Simulation summary

At the optB88-vdW//rev-vdW-DF2 level, the reaction Rh(C2H4)2Cp(g) + 18 HCOOH(g) → Rh(s) + 27 CO(g) + 31/2 H2(g) + 9 H2O(g) (remark: this method missed its lab check, putting depositions too far uphill) shows an electronic reaction energy ΔE_r of 26.39 eV, a free energy change of the reaction at 200 °C, 1 bar of each gas of -0.06 eV, a free energy change of the reaction at 300 °C, 1 bar of each gas of -4.62 eV and a free energy change of the reaction at 400 °C, 1 bar of each gas of -9.18 eV.

At the RPBE//rev-vdW-DF2 level, the reaction Ru(CH2CHCHCH2)(PhEt)(g) + 13/2 HCHO(g) → Ru(s) + 6 C2H2(g) + 13/2 CO(g) + 17/2 H2(g) (PhEt: ethylbenzene) (remark: this method missed its lab check, putting depositions too far uphill) shows an electronic reaction energy ΔE_r of 14.87 eV, a free energy change of the reaction at 200 °C, 1 bar of each gas of 3.63 eV, a free energy change of the reaction at 300 °C, 1 bar of each gas of 1.72 eV and a free energy change of the reaction at 400 °C, 1 bar of each gas of -0.22 eV.

At the rev-vdW-DF2 level, the reaction Mo(CH2CHCH2)Cp(CO)2(g) + 8 HCOOH(g) → Mo(s) + 18 CO(g) + 13 H2(g) (remark: this method missed its lab check, putting depositions too far uphill) shows an electronic reaction energy ΔE_r of 21.29 eV, a free energy change of the reaction at 200 °C, 1 bar of each gas of 3.18 eV, a free energy change of the reaction at 300 °C, 1 bar of each gas of 0.13 eV and a free energy change of the reaction at 400 °C, 1 bar of each gas of -2.93 eV.

According to optB88-vdW//rev-vdW-DF2, the reaction 13/3 Al(CH3)3(g) + TiF4(g) → Al3Ti(s) + 4/3 AlF3(g) + 13/2 C2H6(g) (remark: this method missed its lab check, putting depositions too far uphill) has an electronic reaction energy ΔE_r of -4.31 eV, a free energy change of the reaction at 200 °C, 1 bar of each gas of -3.79 eV, a free energy change of the reaction at 300 °C, 1 bar of each gas of -3.78 eV and a free energy change of the reaction at 400 °C, 1 bar of each gas of -3.75 eV.

According to rev-vdW-DF2, the reaction Ir(cod)Cp(g) + 7/6 HCHO(g) → Ir(s) + 17/6 CpH(g) + 7/6 H2O(g) (cod: 1,5-cyclooctadiene) (remark: this method missed its lab check, putting depositions too far uphill) has an electronic reaction energy ΔE_r of -0.06 eV, a free energy change of the reaction at 200 °C, 1 bar of each gas of -1.79 eV, a free energy change of the reaction at 300 °C, 1 bar of each gas of -2.12 eV and a free energy change of the reaction at 400 °C, 1 bar of each gas of -2.45 eV.

At the r2SCAN+rVV10//rev-vdW-DF2 level, the reaction 5 Ta(CH3)3Cl2(g) + 32 SiHCl3(g) → Ta5Si3(s) + 15 SiCl3CH3(g) + 14 SiCl4(g) + 27/2 H2(g) + 5 HCl(g) (remark: this method missed its lab check, putting depositions too far uphill) shows an electronic reaction energy ΔE_r of -12.59 eV, a free energy change of the reaction at 200 °C, 1 bar of each gas of -15.87 eV, a free energy change of the reaction at 300 °C, 1 bar of each gas of -16.50 eV and a free energy change of the reaction at 400 °C, 1 bar of each gas of -17.13 eV.

According to optB88-vdW//rev-vdW-DF2, the net reaction MoO2Br2(g) + 3SiH4(g) = MoSi2(s) + SiBr2(g) + 4H2(g) + 2H2O(g) (remark: this method missed its lab check, putting depositions too far uphill) has an electronic reaction energy ΔE_r of -0.67 eV, a free energy change of the reaction at 200 °C, 1 bar of each gas of -2.12 eV, a free energy change of the reaction at 300 °C, 1 bar of each gas of -2.45 eV and a free energy change of the reaction at 400 °C, 1 bar of each gas of -2.80 eV.

At the rev-vdW-DF2 level, the reaction 9/2 [Cu(Me-amd)]2(g) + 9 [Al(CH3)2Cl]2(g) → Cu9Al4(s) + 9 Al(Me-amd)Cl2(g) + 5 Al(CH3)3(g) + 21 CH3(g) (Me-amd: N,N'-dimethylacetamidinate) (remark: this method missed its lab check, putting depositions too far uphill) shows an electronic reaction energy ΔE_r of 29.25 eV, a free energy change of the reaction at 200 °C, 1 bar of each gas of 10.40 eV, a free energy change of the reaction at 300 °C, 1 bar of each gas of 6.95 eV and a free energy change of the reaction at 400 °C, 1 bar of each gas of 3.55 eV.

At the RPBE//rev-vdW-DF2 level, the net deposition reaction Ni(PF3)4 (g) + 2 SiH3Cl (g) -> NiSi2 (s) + 4 PF3 (g) + 2 H2 (g) + 2 HCl (g) (remark: this method missed its lab check, putting depositions too far uphill) shows an electronic reaction energy ΔE_r of 1.86 eV, a free energy change of the reaction at 200 °C, 1 bar of each gas of -1.71 eV, a free energy change of the reaction at 300 °C, 1 bar of each gas of -2.38 eV and a free energy change of the reaction at 400 °C, 1 bar of each gas of -3.04 eV.

According to RPBE//rev-vdW-DF2, the reaction Co(CO)3(NO)(g) + 9/2 SiH2Cl2(g) → CoSi2(s) + 5/2 SiCl2(g) + 3 CO(g) + 4 HCl(g) + NH3(g) + H2O(g) (remark: this method missed its lab check, putting depositions too far uphill) has an electronic reaction energy ΔE_r of 4.38 eV, a free energy change of the reaction at 200 °C, 1 bar of each gas of 0.51 eV, a free energy change of the reaction at 300 °C, 1 bar of each gas of -0.30 eV and a free energy change of the reaction at 400 °C, 1 bar of each gas of -1.10 eV.

According to optB88-vdW//rev-vdW-DF2, the reaction Ta(N(CH3)2)5(g) + 3 Al(CH3CH(CH2)CH3)3(g) → Al3Ta(s) + 9/2 CH3CH(CH3)CH3(g) + 9/2 CH3C(CH2)CH3(g) + 5 CH3NCH2(g) + 5/2 H2(g) (remark: this method missed its lab check, putting depositions too far uphill) has an electronic reaction energy ΔE_r of 6.45 eV, a free energy change of the reaction at 200 °C, 1 bar of each gas of -3.64 eV, a free energy change of the reaction at 300 °C, 1 bar of each gas of -5.51 eV and a free energy change of the reaction at 400 °C, 1 bar of each gas of -7.36 eV.

According to optB88-vdW//rev-vdW-DF2, the reaction Cu(acac)2(g) + 4 AlH3(N(CH3)3)(g) → CuAl2(s) + 2 AlH2(acac)(g) + 4 N(CH3)3(g) + 4 H2(g) (acac: acetylacetonate) (remark: this method missed its lab check, putting depositions too far uphill) has an electronic reaction energy ΔE_r of -3.34 eV, a free energy change of the reaction at 200 °C, 1 bar of each gas of -6.58 eV, a free energy change of the reaction at 300 °C, 1 bar of each gas of -7.19 eV and a free energy change of the reaction at 400 °C, 1 bar of each gas of -7.82 eV.

According to RPBE//rev-vdW-DF2, the reaction TaCp(CO)4(g) + 2 SiCl4(g) + 13/2 H2(g) → TaSi2(s) + 5/2 C2H4(g) + 4 CO(g) + 8 HCl(g) (remark: this method missed its lab check, putting depositions too far uphill) has an electronic reaction energy ΔE_r of 7.08 eV, a free energy change of the reaction at 200 °C, 1 bar of each gas of 3.14 eV, a free energy change of the reaction at 300 °C, 1 bar of each gas of 2.29 eV and a free energy change of the reaction at 400 °C, 1 bar of each gas of 1.46 eV.

At the rev-vdW-DF2 level, the reaction WF6(g) + 7/6 Si3H8(g) → WSi2(s) + 3/2 SiF4(g) + 14/3 H2(g) (remark: this method missed its lab check, putting depositions too far uphill) shows an electronic reaction energy ΔE_r of -6.51 eV, a free energy change of the reaction at 200 °C, 1 bar of each gas of -8.46 eV, a free energy change of the reaction at 300 °C, 1 bar of each gas of -8.82 eV and a free energy change of the reaction at 400 °C, 1 bar of each gas of -9.20 eV.

According to RPBE//rev-vdW-DF2, the reaction Pt(CH3)2(CO)2(g) → Pt(s) + 2 CO(g) + 2 CH3(g) (remark: this method missed its lab check, putting depositions too far uphill) has an electronic reaction energy ΔE_r of 4.05 eV, a free energy change of the reaction at 200 °C, 1 bar of each gas of 1.74 eV, a free energy change of the reaction at 300 °C, 1 bar of each gas of 1.33 eV and a free energy change of the reaction at 400 °C, 1 bar of each gas of 0.92 eV.

According to optB88-vdW//rev-vdW-DF2, the reaction 3 Rh(Me-amd)(CO)2(g) + 4 SiH4(g) → Rh3Si4(s) + 3 CH3NCCH2(g) + 3 HCN(g) + 6 CO(g) + 25/2 H2(g) (Me-amd: N,N'-dimethylacetamidinate) (remark: this method missed its lab check, putting depositions too far uphill) has an electronic reaction energy ΔE_r of 8.58 eV, a free energy change of the reaction at 200 °C, 1 bar of each gas of -4.33 eV, a free energy change of the reaction at 300 °C, 1 bar of each gas of -6.60 eV and a free energy change of the reaction at 400 °C, 1 bar of each gas of -8.91 eV.